Simulation summary

## InGaZnO4 (amorphous, quench rate = 3 K/ps), O atom (of a hydroxyl; neighbours In at 2.08 Å (which has 6 O), In at 2.16 Å (5 O); H at 0.981 Å; 0.98 Å from the defect) at interstitial H (charge -1; as a hydroxyl; nearest metals Ga at 2.4 Å, Ga at 2.4 Å, In at 2.6 Å, In at 2.7 Å and In at 2.9 Å)
DFT (r2SCAN) results
remark: such values missed their lab check; a learned potential made the glass; metals trap two of the electrons, and in HSE06 such forms are almost never as stable as charge +1; the sign means little, as η is near 1
nuclear quadrupole coupling constant C_Q of ¹⁷O: 6.61 MHz
electric field gradient asymmetry parameter: 0.88

## amorphous In-Ga oxide (In:Ga = 1:5), O atom (bonded to 3 Ga; 3.57 Å from the defect) at interstitial H (charge -1; as a hydroxyl; nearest metals Ga at 2.5 Å, Ga at 2.5 Å, Ga at 2.7 Å, Ga at 3.0 Å and Ga at 3.1 Å)
LAK on r2SCAN geometries results
remark: such values missed their lab check; a learned potential made the glass; metals trap two of the electrons, and in HSE06 such forms are almost never as stable as charge +1; includes a lasting rearrangement of the glass
nuclear quadrupole coupling constant C_Q of ¹⁷O: 7.08 MHz

## amorphous indium gallium zinc oxide with an atomic ratio of In:Ga:Zn = 4:1:1, O atom (bonded to 3 In at 2.06 to 2.09 Å), no defects, quench #3
DFT (r2SCAN) results
remark: such values missed their lab check; a learned potential made the glass
nuclear quadrupole coupling constant C_Q of ¹⁷O: 5.12 MHz
electric field gradient asymmetry parameter: 0.61

## amorphous indium gallium zinc oxide with an atomic ratio of In:Ga:Zn = 3:1:2, O atom (bonded to 1 Ga and 2 Zn; 3.90 Å from the defect) at interstitial H (charge -1; as a hydroxyl; nearest metals Zn at 2.2 Å, In at 2.4 Å, In at 2.6 Å, In at 2.7 Å and Ga at 3.0 Å)
DFT (r2SCAN) results
remark: such values missed their lab check; a learned potential made the glass; metals trap two of the electrons, and in HSE06 such forms are almost never as stable as charge +1
nuclear quadrupole coupling constant C_Q of ¹⁷O: 3.95 MHz
electric field gradient asymmetry parameter: 0.34